Computed values

At the r2SCAN ΔSCF on r2SCAN+rVV10 geometries level, a C atom (in C2H8NSi; bonded to 3 H and N; one of 2 alike) of the adsorbed product of the step O-SiH(NMe2)2* → O-SiH2(NMe2)* + MeN=CH2 (earlier: SiH(NMe2)3 binds at O-H and loses NMe2 as HNMe2) on (101)-oriented α-cristobalite SiO2 with a single-silanol surface concentration of 4.9 × 10¹⁴ cm⁻² (coverage 0.61 × 10¹⁴ cm⁻²) (remark: not checked against measurements; the product may have lower forms) shows a ΔE_B(C 1s) relative to gas-phase 3DMAS (C bound to 3 H and N) of 0.26 eV.
According to PBEsol ΔSCF on r2SCAN+rVV10 geometries, a C atom (in C5H7O2; bonded to O and 2 C, and to Rh of the surface; one of 2 alike) of the adsorbed product of the step Cu(acac)2 → Cu(acac)* + acac* on clean Rh(111) (coverage 1.01 × 10¹⁴ cm⁻²) (remark: not checked against measurements; the product may have lower forms) has a XPS chemical shift of C 1s vs. C bonded to 4 H in CH4(g) (adsorbate-free surface work function added) of -0.40 eV.
According to PBEsol ΔSCF on r2SCAN geometries, a B_{C}-Sn_{C} pair in diamond (C) (charge +1, atom: C with 1 B at 1.53 Å, 3 C at 1.54 to 1.59 Å and 1 Sn at 2.48 Å, 1.5 Å from the defect) (remark: such values missed their lab check; one k-point can split like atoms by about 0.3 eV) has a C 1s core-electron binding energy shift (ΔCEBE) relative to the pristine lattice of 0.59 eV.
At the HSE06 ΔSCF on r2SCAN+rVV10 geometries level, a C atom (in C8H18HfO2; bonded to O and 3 C; one of 2 alike) of the adsorbed product of the step O-H* + O-Hf(OtBu)3* → (O)2Hf(OtBu)2* + tBuOH (earlier: Hf(OtBu)4 binds at O-H and loses OtBu as tBuOH) on monoclinic HfO2(-111) hydroxylated to 2.3 bridged and 2.3 terminal OH groups/nm² (coverage 0.76 × 10¹⁴ cm⁻²) (remark: not checked against measurements; the product may have lower forms) shows a core-level C 1s binding-energy shift (relative to C bonded to O and 3 C in gaseous Hf(OtBu)4) of -0.40 eV.
According to r2SCAN ΔSCF on r2SCAN+rVV10 geometries, a C atom (in C2H5Zn; bonded to 3 H and C) of the adsorbed product of the step ZnEt2 → ZnEt* + Et* on bare wurtzite ZnO(10-10) surface (coverage 0.75 × 10¹⁴ cm⁻²) (remark: not checked against measurements; the product may have lower forms) has a C 1s binding energy shift vs. C bonded to 3 H and C in gas-phase DEZ of -0.32 eV, an initial-state part of the C 1s shift (relative to C bonded to 3 H and C in gaseous ZnEt2) of 1.08 eV and a final-state (screening) component of the C 1s core-level shift relative to C bonded to 3 H and one C neighbour in gaseous diethylzinc of -1.40 eV.
At the HSE06 ΔSCF on r2SCAN+rVV10 geometries level, a C atom (bonded to 2 F and C) of intact adsorbed hexafluorobutadiene on hydroxylated monoclinic ZrO2(-111) surface (4.5 bridging OH/nm²) (coverage 0.75 × 10¹⁴ cm⁻²) (remark: not checked against measurements) shows a C 1s binding energy minus that of C bonded to 2 F and C in gaseous C4F6 of -1.88 eV.
At the PBEsol ΔSCF on r2SCAN+rVV10 geometries level, a C atom (bonded to H and 2 C, and to Ir of the surface; C-C 1.44 to 1.48 Å, C-surface Ir 2.21 Å) of intact adsorbed (1,3-cyclohexadiene)(methylcyclopentadienyl)iridium on clean Ir(111) (coverage 0.98 × 10¹⁴ cm⁻²) (remark: not checked against measurements; partly dissociated, with a bond stretched by over 18%) shows a core-level C 1s binding-energy shift (relative to C bonded to H, 2 C and Ir in gaseous Ir(MeCp)(chd), 1.42, 1.43 and 2.27 Å from its heavy neighbours, after adding the adsorbate-free surface's work function) of -0.24 eV.
At the r2SCAN ΔSCF on r2SCAN+rVV10 geometries level, a C atom (bonded to 2 H, N and C; one of 4 alike) of intact adsorbed SiH2(NEt2)2 on amorphous Al2O3 with a surface OH density of 7.2 nm⁻² (coverage 0.45 × 10¹⁴ cm⁻²) (remark: not checked against measurements; one small patch, and a learned potential made the glass; the surface is metastable, as it has a lower form) shows a ΔE_B C 1s (ref. C bonded to 2 H, N and C in gaseous BDEAS) of -0.11 eV, an initial-state part of the C 1s shift (relative to C bonded to 2 H, N and C in gaseous SiH2(NEt2)2) of 0.79 eV and a final-state (screening) part of the C 1s shift (relative to C bonded to 2 H, N and C in gaseous SiH2(NEt2)2) of -0.90 eV.
According to RPBE ΔSCF on r2SCAN+rVV10 geometries, a C atom (bonded to 3 H and C) of intact adsorbed BuPO3H2 on clean Cu(111) (coverage 0.67 × 10¹⁴ cm⁻²) (remark: not checked against measurements) has a core-level C 1s binding-energy shift (relative to C bonded to 3 H and C in gaseous BuPO3H2, after adding the adsorbate-free surface's work function) of -1.38 eV.
At the PBEsol ΔSCF on r2SCAN+rVV10 geometries level, a C atom (in CH3O; bonded to 3 H and O) of the adsorbed product of the step OH* + MeOH → OMe* + H2O on hydroxylated β-Ga2O3(010), with 5.8 terminal OH and 5.8 bridging OH per nm² (coverage 0.73 per nm²) (remark: not checked against measurements; the product may have lower forms) shows a C 1s core-level shift (CLS) with respect to carbon bonded to 3 H and one O in the free methanol molecule of -1.67 eV.
According to PBEsol ΔSCF on r2SCAN+rVV10 geometries, a C atom (bonded to 2 H and 2 C; 3.0 Å above the adsorbate-free surface's top heavy atom) of intact adsorbed BuSH on clean, distorted cubic TaN(100) surface (coverage 0.65 × 10¹⁴ cm⁻²) (remark: not checked against measurements; the thin slab distorts; the surface is metastable, as it has a lower form; the slab is probably too thin, so it may be 0.4 eV off; the hole is probably overscreened in this small cell) has a core-level C 1s binding-energy shift (relative to C bonded to 2 H and 2 C in gaseous BuSH, 1.52 and 1.53 Å from its heavy neighbours, after adding the adsorbate-free surface's work function) of -1.30 eV.
According to PBEsol ΔSCF on r2SCAN+rVV10 geometries, a C atom (in C3H9Si; bonded to 3 H and Si; one of 3 alike) of the adsorbed product of the step SiMe3(NMe2) → SiMe3* + NMe2* on O(2×1)/W(110) with threefold-hollow adsorption at θ_O = 0.5 (coverage 0.88 × 10¹⁴ cm⁻²) (remark: not checked against measurements; the product may have lower forms; the hole is probably overscreened in this small cell) has a core-level C 1s binding-energy shift (relative to C bonded to 3 H and Si in gaseous SiMe3(NMe2), after adding the adsorbate-free surface's work function) of -0.18 eV.
According to PBEsol ΔSCF on HSE06 geometries, a C atom (bonded to 3 Si at 1.88 to 1.90 Å and 1 P at 1.89 Å; bonded to the added P; 1.4 Å into the 4H-SiC from the interface at the Si face (0001) of 4H-SiC) at a Si dangling bond (backed by three C) with P in place of the Si (charge 0; 0.6 Å into the 4H-SiC from the interface at the Si face (0001) of 4H-SiC) in a stack of SiO2 on polar 4H-SiC surfaces (remark: atoms' shifts narrowly missed their lab check; one small model of the interface) has a C 1s CLS vs. the mean BE inside defect-free 4H-SiC of 0.30 eV, an initial-state contribution to the C 1s core-level shift relative to the mean line position inside defect-free 4H-SiC of 0.26 eV and a screening contribution to the C 1s binding-energy shift, referenced to the average peak position inside the 4H-SiC without the defect of 0.04 eV.
At the PBEsol ΔSCF on r2SCAN+rVV10 geometries level, a C atom (bonded to 3 F and C; one of 2 alike) of intact adsorbed hexafluoroacetylacetone (enol) on bare Al(111) (coverage 0.91 per nm²) (remark: not checked against measurements) shows a core-level C 1s binding-energy shift (relative to C bonded to 3 F and C in gaseous Hhfac, a mean over 2 such atoms, after adding the adsorbate-free surface's work function) of -2.77 eV.
At the HSE06 ΔSCF on r2SCAN+rVV10 geometries level, a C atom (in C8H19N2Ta; bonded to 2 H, N and C; C-N 1.46 Å, C-C 1.52 Å) of the adsorbed product of the step O-H* + O-Ta(NtBu)(NEt2)2* → (O)2Ta(NtBu)(NEt2)* + HNEt2 (earlier: Ta(NtBu)(NEt2)3 binds at O-H and loses NEt2 as HNEt2) on amorphous Ta2O5 with a surface OH density of 4.7 nm⁻² (coverage 0.79 × 10¹⁴ cm⁻²) (remark: not checked against measurements; one small patch, and a learned potential made the glass; the surface is metastable, as it has a lower form; the product may have lower forms) shows a core-level C 1s binding-energy shift (relative to C bonded to 2 H, N and C in gaseous Ta(NtBu)(NEt2)3, a mean over 6 such atoms) of -0.81 eV.
According to HSE06 ΔSCF on r2SCAN+rVV10 geometries, a C atom (in C2H6In; bonded to 3 H and In; C-In 2.16 Å) of the adsorbed product of the step InMe3 → InMe2* + Me* on pristine InP (110) facet (coverage 0.68 × 10¹⁴ cm⁻²) (remark: not checked against measurements; the product may have lower forms) has a C 1s CLS (ref.: C bonded to 3 H and In in InMe3 gas) of -0.71 eV.